Calculated properties

| Crystal | Functional | Result |
|---|---|---|
| Cmcm V2B3(010)/I4/mmm Sr3Ti2O7(001) interface | r2SCAN+rVV10 | minimum distance across the interface d_min 1.94 Å; potential step due to the interface dipole 2.64 eV |
| Pm-3m SmRh(111)/Pnma SrCaGe(001) interface | r2SCAN+rVV10 | minimum distance across the interface d_min 2.40 Å; potential step due to the interface dipole 1.43 eV |
| Fm-3m Rh(111)/P-4m2 AlInAs2(100) [zincblende (110)] interface, lattice match 4 | r2SCAN+rVV10 | minimum distance across the interface d_min 2.32 Å; potential step due to the interface dipole 0.783 eV |
| Fm-3m Au(100)/Pmmm KAuO2(010) interface | r2SCAN+rVV10 | minimum distance across the interface d_min 3.33 Å; potential step due to the interface dipole 2.14 eV |
| Pnnm PtGe2(110) on F-43m BAs(110) | r2SCAN+rVV10 | minimum distance across the interface d_min 2.07 Å; potential step due to the interface dipole -0.705 eV |
| P6_3/mmc Zr(0001)/Pnma LaFeO3(110) interface | r2SCAN+rVV10 | minimum distance across the interface d_min 2.06 Å; potential step due to the interface dipole 1.04 eV |
| Pnma ZrPtGe(001)/P-3m1 SnSe2(0001) interface | r2SCAN+rVV10 | minimum distance across the interface d_min 2.37 Å; potential step due to the interface dipole -0.925 eV |
| Fm-3m Au(100)/P2_1/m Bi2In4S9(100) interface | r2SCAN+rVV10 | minimum distance across the interface d_min 2.39 Å; potential step due to the interface dipole -0.451 eV |
| Pm-3m FeCo(110)/Fm-3m MgO(100) interface, lattice match 2 | r2SCAN+rVV10 | minimum distance across the interface d_min 2.24 Å; potential step due to the interface dipole 2.04 eV |
| P6/mmm FeSn(10-10) on I-42d MgGeP2(101) | r2SCAN+rVV10 | minimum distance across the interface d_min 2.32 Å; potential step due to the interface dipole 0.0559 eV |
| P6_3/mmc Sr(0001)/Cmce BaSiN2(010) interface | r2SCAN+rVV10 | minimum distance across the interface d_min 2.78 Å; potential step due to the interface dipole 2.94 eV |
| P6_422 TaSi2(10-10)/P-3m1 ZrSe2(0001) interface | r2SCAN+rVV10 | minimum distance across the interface d_min 2.60 Å; potential step due to the interface dipole -1.41 eV |
| R-3c LaAlO3(01-12)/Pnma MoO3(100) interface | r2SCAN+rVV10 | minimum distance across the interface d_min 2.67 Å |
| P4/mmm MnPt(110)/R-3m RbLuSe2(0001) interface | r2SCAN+rVV10 | minimum distance across the interface d_min 3.73 Å; potential step due to the interface dipole 2.92 eV |
| Pm-3m ScPt(110)/Cc Ga2Se3(010) interface | r2SCAN+rVV10 | minimum distance across the interface d_min 2.42 Å; potential step due to the interface dipole -0.522 eV |
| Fm-3m HoTe(100)/F-43m CdSe(100) interface | r2SCAN+rVV10 | minimum distance across the interface d_min 2.97 Å; potential step due to the interface dipole -0.589 eV |